First-principles data

Q: What does PET-OMat-S (machine-learned potential) give for Al2GaP2Sb in I-4m2?
A: The lowest zone-centre optic mode frequency (negative when imaginary) is 73.92 cm⁻¹.